DFT results

compound; space group; system; method; result
Al3CuMo4; P3m1, #156; -; DFT-r2SCAN; electronic DOS in a window of about ±0.2 eV centered on the Fermi energy 0.716 states/eV per atom
Cu2HgIn2S5; Cm; -; DFT-r2SCAN; volume per atom 22 Å³/atom
C2HfZr; Pmmn, #59; -; DFT-r2SCAN; volume per atom 13 Å³/atom
Al2CCa6; C2/m, #12; constrained to the Ca6Al2O lattice; WC; electronic DOS in a window of about ±0.2 eV centered on the Fermi energy 1.074 states/eV per atom
Lu2O7TaY; Cmcm, #63; -; DFT-PBEsol; "directionally averaged hole effective mass (harmonic mean) 1.607 m₀; Hill shear modulus 98.16 GPa; Young's modulus (Voigt–Reuss–Hill average) 248.7 GPa; Poisson's ratio ν_H in the Hill approximation 0.267; longitudinal sound speed in the polycrystalline material 5.930 km s⁻¹; transverse wave speed c_T in a polycrystalline solid 3.345 km s⁻¹"
Sb2ScAlO6; R3m; -; DFT-PBEsol; static dielectric constant 15
CoNiTa; P63/mmc, #194; constrained to the TaIrCo lattice; DFT-PBEsol; "electronic DOS in a window of about ±0.2 eV centered on the Fermi energy 0.937 states/eV per atom; max. atomic spin moment m_s 0.000 μ_B"
wurtzite aluminum phosphide; P63mc, #186; -1% (0001) biaxial strain; PET-OMat-S (machine-learned potential); volume per atom 21 Å³/atom
SSe3Zn4; P3m1, #156; -0.5% (0001) biaxial strain; GW (G₀W₀@HSE06); theoretical bandgap 3.0 eV
AgAuMg2; Fm-3m, #225; I4/mmm symmetry prior to optimization; DFT-PBEsol; ΔE_f -0.4 eV atom⁻¹
CaPtGe; P63/mmc; -; DFT-HSE06; theoretical bandgap 0.0 eV
GaAl3N3As; Cm; at 4 GPa; DFT-r2SCAN; lowest ω_opt(Γ) (< 0 if imaginary) 109.8 cm^-1